DFT results

ScCuSi (Pnma, #62) / DFT-r2SCAN / bulk modulus: 121 GPa
PrCoGe<sub>3</sub> (I4mm, #107) / DFT-r2SCAN / bulk modulus: 105 GPa
Si<sub>3</sub>Te<sub>4</sub> (R-3m, #166) / r²SCAN+D4 / bulk modulus: 36 GPa
β-Ta<sub>2</sub>N / r²SCAN+rVV10 / bulk modulus: 308 GPa [measured: Ta2N (phase not stated): bulk modulus = 360 GPa]